| compound | space group | case | method | remark | distance between La and its nearest C neighbour [Å] | La–C distance (2nd to 4th nearest C atoms) [Å] |
|---|---|---|---|---|---|---|
| C | Fd-3m | La on C's site, neutral, 1 unpaired electron | HSE06 | rough, as its electronic state depends on the k-points | 1.94 | 2.04 |